reduced-density amorphous InGaZnO4 (ρ = 5.24 g cm⁻³), In atom (neighbours O at 2.10, 2.14, 2.16, 2.18 and 2.18 Å; nearest metal Ga at 3.36 Å; 3.1 Å from the defect) at interstitial H (charge 0; as H on metal; nearest metals In at 2.3 Å, Ga at 3.1 Å, In at 3.1 Å, Zn at 3.2 Å and In at 3.2 Å) by HSE06 on r²SCAN geometries (remark: a learned potential made the glass; this method's Ga and In couplings were 30 to 70% too small in two measured radicals; the isotropic part lacks core polarization; this form is never the stable one in HSE06) → isotropic ¹¹⁵In hyperfine coupling -36.5 MHz, principal ¹¹⁵In hyperfine value (smallest in size) -35.6 MHz, principal ¹¹⁵In hyperfine value (middle in size) -36.7 MHz, principal ¹¹⁵In hyperfine value (largest in size) -37.2 MHz